the gas-phase dissociative electron attachment e⁻ + AcOtBu → CH3C(O)OC(CH3)2 + CH3⁻ (parent molecule: tert-butyl acetate) was studied in PBE0-D3(BJ)//ωB97X-D3(BJ) (remark: not checked against measurements), where its thermochemical threshold energy at 0 K equals 3.61 eV.

the gas-phase dissociative electron attachment e⁻ + GaMe(dmae) → Ga(dmae) + CH3⁻ (dmae: 2-dimethylaminoethoxo) was studied in ωB97M-V//ωB97X-D3(BJ) (remark: not checked against measurements), where its thermochemical threshold energy at 0 K equals 0.99 eV.

the AlCl3⁻ + AsH3⁺ ion-pair channel of gas-phase AlCl3(AsH3) under electron impact was studied in ωB97M-V//ωB97X-D3(BJ) (remark: not checked against measurements), where its thermochemical threshold energy at 0 K equals 9.07 eV.

the gas-phase DEA pathway from SiO(OH)2 to the fragment anion OH⁻ and its neutral counterpart SiO(OH) was studied in r2SCAN-D4//ωB97X-D3(BJ) (remark: not checked against measurements), where its thermochemical threshold energy at 0 K equals 3.57 eV.

Within ωB97M-V//ωB97X-D3(BJ), the gas-phase ion-pair formation e⁻ + AlMe2(iBu) → AlMe2⁻ + iBu⁺ (rearranged) + e⁻ (remark: not checked against measurements) is found to have a thermochemical threshold energy at 0 K of 8.89 eV.

Within CCSD(T)//ωB97X-D3(BJ), the Sn(NH2)⁻ + NH2 channel of dissociative attachment to Sn(NH2)2 in the gas phase (remark: not checked against measurements) is found to have a thermochemical threshold energy at 0 K of 2.63 eV.

dissociative ionization of gaseous ReOF5 into ReF5 + O⁺ + 2 e⁻ by electron impact was studied in ωB97M-V//ωB97X-D3(BJ) (remark: not checked against measurements), where its thermochemical threshold energy at 0 K equals 18.37 eV.

Within PBE0-D3(BJ)//ωB97X-D3(BJ), dissociative electron attachment to gas-phase HfF4(AsH3) giving HfF3(AsH3)⁻ (a weakly bound complex of fragments) + F (remark: not checked against measurements) is found to have a thermochemical threshold energy at 0 K of 5.80 eV.

Within B2GP-PLYP-D3(BJ)//ωB97X-D3(BJ), dissociative electron capture by gaseous SiHCl2I to give SiHCl2 + I⁻ (remark: not checked against measurements) is found to have a thermochemical threshold energy at 0 K of 0.21 eV.

Within ωB97M-V//ωB97X-D3(BJ), the gas-phase dissociative electron attachment e⁻ + ZnHCl → ZnCl + H⁻ (remark: not checked against measurements) is found to have a thermochemical threshold energy at 0 K of 2.66 eV.

the gas-phase dissociative electron attachment e⁻ + GaMe2(iBu) → GaMe2⁻ + iBu was studied in PBE0-D3(BJ)//ωB97X-D3(BJ) (remark: not checked against measurements), where its thermochemical threshold energy at 0 K equals 2.09 eV.

the H⁻ + Ge(NH2)⁺ ion-pair channel of gas-phase GeH(NH2) under electron impact was studied in B2GP-PLYP-D3(BJ)//ωB97X-D3(BJ) (remark: not checked against measurements), where its thermochemical threshold energy at 0 K equals 9.15 eV.

the gas-phase dissociative ionization e⁻ + SiF3(dmae) → SiF2(dmae)⁺ + F + 2 e⁻ (dmae: 2-dimethylaminoethoxo) was studied in PBE0-D3(BJ)//ωB97X-D3(BJ) (remark: not checked against measurements), where its thermochemical threshold energy at 0 K equals 11.45 eV.

the gas-phase dissociative electron attachment e⁻ + WCp(CO)2(NO) → WCp(CO)2⁻ + NO was studied in ωB97M-V//ωB97X-D3(BJ) (remark: not checked against measurements; a ground state's spin is unsure), where its thermochemical threshold energy at 0 K equals 2.28 eV.

Within CCSD(T)//ωB97X-D3(BJ), dissociative ionization of gaseous GaF(NH2) into Ga(NH2) + F⁺ + 2 e⁻ by electron impact (remark: not checked against measurements) is found to have a thermochemical threshold energy at 0 K of 20.82 eV.

Within PBE0-D3(BJ)//ωB97X-D3(BJ), the Cl⁻ + NbCl4(NH3)⁺ ion-pair channel of gas-phase NbCl5(NH3) under electron impact (remark: not checked against measurements) is found to have a thermochemical threshold energy at 0 K of 6.76 eV.